Calculated properties

SrO (100) (Fm3̄m) grown on Sr₂Sn (100) (Pnma) was studied in r2SCAN+rVV10, where its interface separation energy equals 0.681 J/m², its shortest film–substrate distance equals 2.45 angstrom and its interface dipole barrier equals -1.18 eV. a Sc contact to ZnSe (110) was studied in r2SCAN with HSE06 band edges (remark: this method failed a lab check: a barrier's change between two contacts on one III–V crystal; this method failed a lab check: a barrier's change between two nitrides or other such compounds on Si or Ge), where its Schottky barrier Φ_n equals 0.358 eV and its Schottky barrier Φ_p equals 1.93 eV. Within r²SCAN, CaSi on InAlAs2(001) is found to have an interface energy E_int of -0.372 J/m². Bi₂Se₃ monolayer supported on VS₂ was studied in r2SCAN+rVV10 with HSE06 band edges (remark: this method failed a lab check: a barrier's change between two contacts, against spectra), where its Schottky barrier Φ_p equals 0.827 eV. BaHBr (001) (P4/nmm) grown on Ca₄As₂O (001) (I4/mmm) was studied in r2SCAN+rVV10, where its interface separation energy equals 0.692 J/m², its shortest film–substrate distance equals 2.80 angstrom and its interface dipole barrier equals 0.571 eV. Within r2SCAN+rVV10, P-3m1 MgCl2(0001) on Imma MgB7(001) is found to have an interface separation energy of 0.230 J/m², a shortest film–substrate distance of 2.94 angstrom and an interface dipole barrier of -0.560 eV. Within r2SCAN+rVV10 with HSE06 band edges, Co₂MnSi (111) (Fm3̄m) on MgO₂H₂ (0001) (P3̄m1) (remark: this method failed a lab check: a barrier's change between two metals on one substrate) is found to have a Schottky barrier Φ_n of 1.94 eV and a Schottky barrier Φ_p of 4.61 eV. ZrSi2 on Cd2SeTe(110) was studied in r2SCAN with HSE06 band edges (remark: this method failed a lab check: a barrier's change between two contacts on one III–V crystal; this method failed a lab check: a barrier's change between two nitrides or other such compounds on Si or Ge), where its Schottky barrier Φ_n equals -0.0878 eV and its Schottky barrier Φ_p equals 1.18 eV. RuO₂ (101) (P4₂/mnm) on GeO₂ (101) (P4₂/mnm) was studied in r2SCAN+rVV10 with HSE06 band edges (remark: this method failed a lab check: a barrier's change between two metals on one substrate), where its Schottky barrier Φ_n equals 1.82 eV and its Schottky barrier Φ_p equals 1.93 eV. a WSi₂ contact to BeTe (001) was studied in r2SCAN with HSE06 band edges (remark: this method failed a lab check: a barrier's change between two contacts on one III–V crystal; this method failed a lab check: a barrier's change between two nitrides or other such compounds on Si or Ge), where its Schottky barrier Φ_n equals 1.73 eV and its Schottky barrier Φ_p equals 0.680 eV. Within r2SCAN+rVV10, Pnnm PtO2(100) on Amm2 BaTiO3(010) is found to have an interface separation energy of 1.82 J/m², a shortest film–substrate distance of 1.98 angstrom and an interface dipole barrier of 1.96 eV. Within r2SCAN+rVV10 with HSE06 band edges, a bilayer with ZrSe₂ on top of W₀.₅Mo₀.₅Te₂ (remark: unreliable, as it has next to no gap) is found to have a conduction band offset (ZrSe2 relative to W0.5Mo0.5Te2) of -1.13 eV.